r2SCAN molecular dynamics predicts that the recoil ejection of WF2 from the surface of initially clean W(110) with 7.1 F atoms added per nm² (12.25 eV outward recoil normal to the surface applied to all of WF2 including shared ligands, one trajectory, 10 W-W and 3 F-W bonds to the surface, W 1.55 Å below the highest atom, A = 0.85 nm², T = 0 K) has a local moment μ(WF2) (within atomic spheres, t = 184.49 fs) of 3.42 Bohr magnetons, a local moment μ(WF2) (within atomic spheres, t = 236.79 fs) of 3.33 Bohr magnetons and a local moment μ(WF2) (within atomic spheres, t = 302.17 fs) of 3.29 Bohr magnetons.